DFT results

- gas-phase DEA reaction MoF2Cl2 + e⁻ → MoFCl2 + F⁻: r2SCAN-D4//ωB97X-D3(BJ) (remark: not checked against measurements) reaction threshold energy from thermochemistry at 0 K 1.54 eV
- process IrH3(g) + e⁻ → IrH2(g) + H⁺(g) + 2e⁻: B2GP-PLYP-D3(BJ)//ωB97X-D3(BJ) (remark: not checked against measurements) reaction threshold energy from thermochemistry at 0 K 16.71 eV
- electron-induced heterolytic cleavage MoF3Cl3 → MoF2Cl3⁺ + F⁻ in the gas phase: ωB97M-V//ωB97X-D3(BJ) (remark: not checked against measurements) reaction threshold energy from thermochemistry at 0 K 9.00 eV
- dissociative electron attachment to gas-phase GeI3 yielding GeI2⁻ + I: B2GP-PLYP-D3(BJ)//ωB97X-D3(BJ) (remark: not checked against measurements) reaction threshold energy from thermochemistry at 0 K -0.71 eV
- process SiBr2(g) + e⁻ → SiBr(g) + Br⁺(g) + 2e⁻: r2SCAN-D4//ωB97X-D3(BJ) (remark: not checked against measurements) reaction threshold energy from thermochemistry at 0 K 15.54 eV
- gas-phase dissociative ionization e⁻ + GaBr3(PMe3) → GaBr2(PMe3) + Br⁺ + 2 e⁻: r2SCAN-D4//ωB97X-D3(BJ) (remark: not checked against measurements) reaction threshold energy from thermochemistry at 0 K 15.62 eV
- process SiCl(NH2)2(g) + e⁻ → Si(NH2)2(g) + Cl⁺(g) + 2e⁻: PBE0-D3(BJ)//ωB97X-D3(BJ) (remark: not checked against measurements) reaction threshold energy from thermochemistry at 0 K 15.89 eV
- reaction AlH2(CF3)(g) + e⁻ → AlH2⁻(g) + CF3(g): ωB97M-V//ωB97X-D3(BJ) (remark: not checked against measurements) reaction threshold energy from thermochemistry at 0 K 2.41 eV
- gas-phase ion-pair formation e⁻ + SnH2(OMe2) → SnH(OMe2)⁺ + H⁻ + e⁻: ωB97M-V//ωB97X-D3(BJ) (remark: not checked against measurements) reaction threshold energy from thermochemistry at 0 K 7.94 eV
- the gas-phase dissociative ionization e⁻ + Ta(SiCl3)Cl4 → TaCl4⁺ + SiCl3 + 2 e⁻: ωB97M-V//ωB97X-D3(BJ) (remark: not checked against measurements) reaction threshold energy from thermochemistry at 0 K 9.18 eV
- reaction MoCl(CO)4(g) + e⁻ → MoCl(CO)3⁻(g) + CO(g): PBE0-D3(BJ)//ωB97X-D3(BJ) (remark: not checked against measurements) reaction threshold energy from thermochemistry at 0 K -2.32 eV
- dissociative electron attachment to gas-phase AsOF3 yielding AsOF2⁻ + F: B2GP-PLYP-D3(BJ)//ωB97X-D3(BJ) (remark: not checked against measurements) reaction threshold energy from thermochemistry at 0 K 0.24 eV
- gas-phase dissociative ionization e⁻ + Si(nBu)Cl3 → SiCl3 + nBu⁺ (rearranged) + 2 e⁻: B2GP-PLYP-D3(BJ)//ωB97X-D3(BJ) (remark: not checked against measurements) reaction threshold energy from thermochemistry at 0 K 10.91 eV
- dissociative electron attachment to gas-phase IrOBr2 yielding IrBr2⁻ + O: B2GP-PLYP-D3(BJ)//ωB97X-D3(BJ) (remark: not checked against measurements; includes a large, rough spin-orbit shift) reaction threshold energy from thermochemistry at 0 K 1.52 eV
- the gas-phase dissociative electron attachment e⁻ + GeCl3(StBu) → GeCl2(StBu)⁻ + Cl: PBE0-D3(BJ)//ωB97X-D3(BJ) (remark: not checked against measurements) reaction threshold energy from thermochemistry at 0 K 0.53 eV
- gas-phase dissociative electron attachment e⁻ + InMe2(SH) → InMe(SH) + CH3⁻: CCSD(T)//ωB97X-D3(BJ) (remark: not checked against measurements) reaction threshold energy from thermochemistry at 0 K 2.63 eV